First-principles data

When I4/mcm CuAl2(211) on Pca21 HfO2(110) is calculated with r²SCAN+rVV10 (remark: this method failed a lab check: work of separation), the ideal work of separation is 1.78 J m⁻².
When Ge (100)/ZnSnAs2 (100), lattice match 3 is calculated with r²SCAN+rVV10, the work of separation W_sep is 1.21 J m⁻², the shortest interfacial contact distance is 2.48 angstrom and the dipole-induced energy shift at the interface is -0.23 eV.
When Sb (0001)/GeAsSe (001) is calculated with r²SCAN+rVV10 (remark: this method failed a lab check: work of separation), the ideal work of separation is 0.26 J m⁻².
We ran r²SCAN+rVV10 on hexagonal NbN (10-10)/AlN (10-10) (remark: this method failed a lab check: work of separation) and found that its ideal work of separation is 1.35 J m⁻².
When YGe (010)/AgCu2PS4 (010) is calculated with r²SCAN+rVV10 (remark: this method failed a lab check: work of separation), the ideal work of separation is 1.90 J m⁻².
When MgF2 (110)/Ag2MoO4 (110) is calculated with r²SCAN+rVV10, the ideal work of separation is 0.56 J m⁻², the shortest interfacial contact distance is 2.01 angstrom and the dipole-induced potential shift at the interface is 0.21 eV.
When Fm-3m Ag(111) on P-3m1 CaMg2N2(0001) is calculated with r²SCAN+rVV10 (remark: this method failed a lab check: work of separation), the ideal work of separation is 1.06 J m⁻².
We ran r²SCAN+rVV10 on ferroelectric orthorhombic ZrO2 (100)/Ge2Sb2Te5 (0001) and found that its ideal work of separation is 0.30 J m⁻², its shortest interfacial contact distance is 3.08 angstrom and its dipole-induced potential shift at the interface is 0.32 eV.
We ran r²SCAN+rVV10 on SnO (001) (litharge structure) covered by Ru (0001) (remark: this method failed its lab check) and found that its ideal work of separation is 2.03 J m⁻², its interfacial work of adhesion (bounded above by 2γ of the metal) is 2.03 J m⁻² and its Young's contact angle is 112 °.
When ZnPtF6 (01-12)/CdAs2 (100) is calculated with r²SCAN+rVV10, the ideal work of separation is 0.36 J m⁻², the shortest interfacial contact distance is 2.24 angstrom and the dipole-induced potential shift at the interface is 2.14 eV.
We ran r²SCAN+rVV10 on NiGe (210) (MnP structure) covered by NiAl (110) and found that its ideal work of separation is 2.30 J m⁻², its interfacial work of adhesion (bounded above by 2γ of the metal) is 2.30 J m⁻², its Young's contact angle is 81 ° and its equilibrium interface separation deq is 1.75 angstrom.
We ran r²SCAN+rVV10 on Pnma TiSi(110) on Pm-3m Pd3Sn(100) and found that its ideal work of separation is 3.49 J m⁻², its shortest interfacial contact distance is 2.26 angstrom and its work function of TiSi minus that of Pd3Sn is -0.92 eV.
When MoO3 (100)/CuAlTe2 (001) is calculated with r²SCAN+rVV10, the ideal work of separation is 0.13 J m⁻², the shortest interfacial contact distance is 3.13 angstrom and the dipole-induced potential shift at the interface is 1.45 eV.
We ran r²SCAN+rVV10 on Fm-3m HoN(100) on R-3 ZnSnF6(11-20) and found that its ideal work of separation is 1.07 J m⁻², its shortest interfacial contact distance is 2.17 angstrom and its dipole-induced potential shift at the interface is -2.92 eV.
We ran r²SCAN+rVV10 on ZrO2 (101) (tetragonal zirconia structure) covered by Pt (001) (remark: this method failed a lab check: a work of adhesion's change between two substrates) and found that its ideal work of separation is 1.39 J m⁻², its interfacial work of adhesion (bounded above by 2γ of the metal) is 1.39 J m⁻² and its Young's contact angle is 116 °.
We ran r²SCAN+rVV10 on ZrSi (210) (FeB structure) covered by Ni (111) (remark: this method failed its lab check) and found that its ideal work of separation is 3.84 J m⁻², its interfacial work of adhesion (bounded above by 2γ of the metal) is 3.84 J m⁻² and its Young's contact angle is 56 °.